Calculated properties

HSE06 gives the F-Hf pair (F<sub>O</sub>–Hf<sub>Zr</sub>) in baddeleyite (zirconia) (charge 0, spin 1/2, on the O site with 3 Zr at a mean 2.09 Å, about C1 symmetry, nucleus: Zr with 7 O at 2.09 to 2.28 Å, 3.37 Å from the atom with the most spin) (remark: hardly checked against measurements for such a metal; much of the isotropic part may be the PAW potential's error; the isotropic part is numerically unsure by about 3 MHz; the orbital term is left out, and may be large; the isotropic part lacks core polarization) a principal ⁹¹Zr hyperfine value (smallest in size) of 12.1 MHz, a principal ⁹¹Zr hyperfine value (middle in size) of 23.6 MHz and a principal ⁹¹Zr hyperfine value (largest in size) of 26.9 MHz.